{"formula": "pair of neutral Y and W atoms in vacuum", "case": "lowest electronic state found, interaction energy divided by the bare nuclear Coulomb repulsion", "xc": "scalar-relativistic r²SCAN", "remark": "not checked against measurements", "screening function at r = 0.8 Å": 0.0114, "screening function at r = 0.9 Å": 0.00784, "screening function at r = 1 Å": 0.00536}
{"formula": "an isolated pair of neutral Ge and Cs atoms", "case": "lowest electronic state found, positive if the Cs end is positive", "xc": "scalar-relativistic r²SCAN", "permanent dipole moment (PDM) at R = 0.3 Å [D]": -1.66, "permanent dipole moment (PDM) at R = 0.35 Å [D]": 0.81, "permanent dipole moment (PDM) at R = 0.4 Å [D]": -0.46, "permanent dipole moment (PDM) at R = 0.45 Å [D]": -1.36, "permanent dipole moment (PDM) at R = 0.5 Å [D]": -2.42, "permanent dipole moment (PDM) at R = 0.6 Å [D]": 2.03}
{"formula": "L12 zirconium trialuminide", "sg": "Pm-3m", "xc": "TASK", "remark": "not checked against measurements", "combined area of the spin-up and spin-down Fermi surfaces [Å⁻²]": 30.1, "mean Fermi velocity v_F [×10⁵ m/s]": 9.84, "g(E_F), electronic density of states per atom at the Fermi level [states/(eV atom)]": 0.374}
{"formula": "transition state of the gas-phase silylation WH2Cp2 + SiH4 → WH2(SiH3)Cp + CpH", "case": "elementary reaction 1 of 2 in the spin-singlet route", "xc": "ωB97X-D3(BJ)", "d(W–C) for the bond broken by the reaction [Å]": 2.27, "W-C Mayer bond order (bond broken by the reaction)": 2.36, "d(H–Si) for the bond broken by the reaction [Å]": 1.59, "H-Si Mayer bond order (bond broken by the reaction)": 0.59, "W–Si distance (bond formed in the reaction) [Å]": 2.84, "bond order (Mayer) of the W–Si bond formed on going from reactants to products": 0.39}
{"formula": "diamond cubic elemental silicon", "case": "Zn_Si, 1×10^20 uncharged defects per cm³, each with 2 unpaired electrons", "xc": "HSE06 (partly with r²SCAN force constants) + T-matrix and Boltzmann transport", "remark": "the same calculation in r2SCAN missed its lab check; leaves out scattering by the defect's spin or reorientation; rough, as its electronic state depends on the k-points", "lattice thermal conductivity at 300 K with a boundary scattering length of 20 nm [W/m-K]": 12.4, "lattice thermal conductivity at 300 K with a boundary scattering length of 100 nm [W/m-K]": 21.8, "lattice thermal conductivity at 300 K with a boundary scattering length of 1000 nm [W/m-K]": 33.1}
{"formula": "initially bare amorphous InGaZnO4, after adsorbing 12.0 HF per nm²", "case": "removal of one surface atom as GaF3(g), 1.16 nm² cell", "xc": "HSE06//r²SCAN+rVV10", "remark": "not checked against measurements; a rebuilt layer, which a real surface needn't reach; an upper bound; one patch of a glass that a learned potential made", "removal energy at the easiest site found, with any ligands taken from the surface [eV]": 3.04}
{"formula": "stack of monoclinic HfO2(010) between W(110) electrodes", "case": "at interface 1", "xc": "DFT (PBEsol)", "remark": "one small model of the interface; the same calculation in HSE06 failed its lab check", "electron injection barrier from the gate Fermi level into the oxide conduction band [eV]": 0.79}
{"formula": "gas-phase dissociative electron attachment e⁻ + LaHEt2 → LaHEt⁻ (rearranged) + C2H5", "xc": "PBE0-D3(BJ)//ωB97X-D3(BJ)", "remark": "not checked against measurements", "thermodynamic threshold energy at 0 K [eV]": 1.99}
{"formula": "F at the W(001)/TiN(001) coincidence interface", "case": "substitutional on W (1.3 Å from the interface plane, one solute per 0.80 nm²), 8:9 commensurate cells, misorientation 45°, TiN strains -0.2% and -0.2%", "xc": "r2SCAN meta-GGA", "remark": "not checked against measurements; an idealized interface, with no sites tried inside the TiN; the solute relaxes over 1 Å off that site", "dopant or impurity segregation energy, bulk W substitutional site as zero (negative if trapped) [eV]": -5.13}
{"formula": "bare W(110)", "case": "reaction Hf(NMe2)4 → Hf(NMe2)3* + NMe2* (Hf(NMe2)4 = tetrakis(dimethylamido)hafnium) at a full inhibitor layer of methanesulfonic acid (bound by MeSO3H → CH3SO3* + ½ H2; 6.1 per nm²), less one molecule per cell,, 1.48 nm² cell, gas at 10 Pa", "xc": "transition-state theory on optB88-vdW//r²SCAN+rVV10", "remark": "not checked against measurements; a lower path may exist; from a constrained structure, not a true saddle; its electronic state is in doubt; the final products' energy is unknown; the inhibitors move aside, over an unknown barrier; with estimated vibrations", "log10 of the net rate per site in s⁻¹ at 150 °C, for this reaction in the absence of competing ones": -37.6, "log10 of the net rate per site in s⁻¹ at 250 °C, for this reaction in the absence of competing ones": -31.8, "log10 of the net rate per site in s⁻¹ at 350 °C, for this reaction in the absence of competing ones": -27.8}
{"formula": "a 3-atom Ni cluster on monolayer WS2", "case": "lowest form found, unreacted with the surface", "xc": "DFT (PBEsol)", "remark": "the same calculation in r2SCAN+rVV10 missed its lab check", "energy released per atom when isolated adatoms aggregate into the cluster (positive if exothermic) [eV]": 0.12, "detachment energy of one atom to an isolated adatom [eV]": 0.25, "energy per atom above the bulk-metal reference [eV]": 1.54, "per-atom atomisation energy of the adsorbed cluster into gas-phase atoms, leaving the clean slab [eV]": 3.92}
{"formula": "hydroxylated bixbyite In2O3(111), with 3.4 bridging OH per nm²", "case": "surface In atom (bonded to 5 O; 1.5 Å below the adsorbate-free surface's top heavy atom) beside the adsorbed product of the step O-H* + Hf(NEtMe)4 → O-Hf(NEtMe)3* + HNEtMe, coverage 0.56 per nm²", "xc": "PBEsol ΔSCF on r²SCAN+rVV10 geometries", "remark": "its lab check passed, but had no case like this; the product may have lower forms; less sure, as electrons probably drifted into a level that the hole pulls down", "binding energy offset of the indium 3d5/2 photoemission peak from the substrate's own peak [eV]": 0.36}
{"formula": "free-standing (-111) slab of monoclinic (P21/c) ZrO2 with 2 cation layers", "case": "without adsorbed species", "xc": "r²SCAN+rVV10", "remark": "not checked against measurements", "average net cation charge from Bader analysis in cation layer 1 from the surface, mean of both surfaces [e]": 2.64}
{"formula": "CH2CHCH(CH2)O(ads) → CH2CH(O)CHCH(ads) + H(ads) on the Mo(110) surface", "xc": "RPBE//rev-vdW-DF2", "activation energy from the adsorbed reactant [eV]": 0.43}
{"formula": "gaseous Si(NMe2)(OMe)2", "case": "name: (dimethylamido)dimethoxosilicon", "xc": "ωB97X-D3(BJ)", "Si-N internuclear distance [Å]": 1.719, "central atom–ligand distance d(Si–O) [Å]": 1.651, "min ∠N-Si-O [deg]": 104, "maximum N–Si–O valence angle [deg]": 109, "O–Si–O angle [deg]": 112}
{"formula": "In-Ga-Zn oxide (amorphous, 4:1:1 metal atomic ratio)", "case": "Zn atom (bonded to 4 O; 2.36 Å from the defect) at an O vacancy (charge 0; the missing O was bonded to 1 In, 1 Ga and 2 Zn; nearest metals Ga at 1.6 Å, In at 1.7 Å, Zn at 2.4 Å, Zn at 2.5 Å and Zn at 3.5 Å)", "xc": "r2SCAN meta-GGA", "remark": "such values missed their lab check; a learned potential made the glass; the sign means little, as η is near 1", "⁶⁷Zn quadrupole coupling C_Q (eQV_zz/h) [MHz]": 26.2, "EFG asymmetry parameter η": 0.92}
{"formula": "OH-terminated amorphous HfO2 (6.7 OH nm⁻²)", "case": "reaction C3H7Cl2OSi* + H* → C3H8Cl2OSi at a full inhibitor layer of trichloro(propyl)silane (bound by Si(nPr)Cl3 + H* → SiC3H7Cl2* + HCl; 2.5 per nm²), 1.19 nm² of surface per supercell", "xc": "transition-state theory on rev-vdW-DF2//r²SCAN+rVV10", "remark": "r2SCAN+rVV10 missed its lab check on layers' densities and losses; one patch of a glass that a learned potential made", "forward Arrhenius activation energy at 250 °C [eV]": 1.00, "log10 k_fwd (k_fwd in s⁻¹) at 250 °C": 3.0, "common logarithm of the rate coefficient for the reverse process (per second) at 250 °C": 12.9, "Arrhenius activation energy for desorption of the gaseous product at 250 °C [eV]": 1.22, "log10 k_des (k_des in s⁻¹) for the gaseous product at 250 °C": 7.1}
{"formula": "reactant complex of the gas-phase abstraction Ru(cymene)(tmm) + CH3 → Ru(cyclo[C(C(CH3)2)CHCHC(CH3)CHCH])(tmm) + CH4", "case": "doublet; cymene: p-cymene, tmm: trimethylenemethane", "xc": "r²SCAN-D4//ωB97X-D3(BJ)", "remark": "not checked against measurements", "enthalpy change from the free reactants at 298 K [kJ mol⁻¹]": -2.6}
{"formula": "(Na, Al)-codoped w-ZnO with Na on 8.33% and Al on 8.33% of cation sites", "case": "zero pressure, one Zn40Na4Al4O48 SQS, single-domain state", "xc": "DFT-LDA", "remark": "the same calculation in r2SCAN+rVV10 missed its lab check", "piezoelectric strain coefficient d33 [pm/V]": 13.9, "piezoelectric strain coefficient d31 [pm/V]": -6.5, "piezoelectric strain coefficient d15 [pm/V]": -13.3, "d33,f piezo coefficient of a clamped thin film (c-axis direction) [pm/V]": 6.74}
{"formula": "wurtzite AlN with substitutional Si (4.17% of cations) and substitutional C (4.17% of anions)", "case": "zero pressure, one Al46Si2C2N46 SQS", "xc": "DFT (PBEsol)", "stiffened longitudinal acoustic velocity along c [km/s]": 10.85}
{"formula": "bcc Mo(110) / Al4-terminated Pnma Al3Ni(011) junction", "case": "bottom-to-top order, 8:1 surface-cell match, maximum strain 2.2%, 12° twist between close-packed rows of successive crystals", "xc": "RPBE", "remark": "the same calculation in r2SCAN missed its lab check; an idealized interface", "work of adhesion between the lower Mo and the upper Al3Ni [J/m²]": 3.16}
{"formula": "reaction H2O* + O* → 2 OH* on Ru/Si-terminated CsCl-type RuSi(110)", "xc": "harmonic transition-state theory on RPBE//rev-vdW-DF2", "log10 of the forward rate constant in s⁻¹ at 200 °C, per site at unit coverages": 8.7, "log10 of the forward rate constant in s⁻¹ at 300 °C, per site at unit coverages": 9.1, "log10 of the forward rate constant in s⁻¹ at 400 °C, per site at unit coverages": 9.4, "300 °C reverse rate constant per site at unit coverages, log10(k/s⁻¹)": 4.7}
{"formula": "aqueous-phase scission of the silicon–oxygen bond in Si(OH)3-OSi(OH)3 (a molecular model for SiO2) by the HF2⁻ ion", "case": "no further explicit waters, etchant at 1 mol/L, associative path", "xc": "DLPNO-CCSD(T)/CBS//B3LYP-D4 plus ωB97M-V/SMD solvation", "remark": "this method missed its lab check; with so few waters the separated reactants lie too high, so the etchant seems too reactive", "ΔG‡ at 25 °C (maximum rise in G from the reactants or any prior minimum) [kJ mol⁻¹]": 40.9, "log₁₀(k_TST/s⁻¹) per bond (25 °C, [etchant] = 1 M)": 5.6}
{"formula": "the gas-phase abstraction HfI4 + CH3 → HfI3 + CH3I", "xc": "transition-state theory with Eckart tunneling on r²SCAN-D4//ωB97X-D3(BJ)", "remark": "not checked against measurements; in ωB97M-V at 300 °C it's limited by the products' separation, so only an upper bound; part of the path wasn't followed, so the barrier may be higher; strong spin-orbit coupling is left out", "log₁₀ of the rate coefficient in cm³ molecule⁻¹ s⁻¹ at 100 °C in the high-pressure limit": -25.9, "log₁₀ of the rate coefficient in cm³ molecule⁻¹ s⁻¹ at 200 °C in the high-pressure limit": -22.1, "log₁₀ of the rate coefficient in cm³ molecule⁻¹ s⁻¹ at 300 °C in the high-pressure limit": -19.6, "log₁₀ of the rate coefficient in cm³ molecule⁻¹ s⁻¹ at 400 °C in the high-pressure limit": -17.8}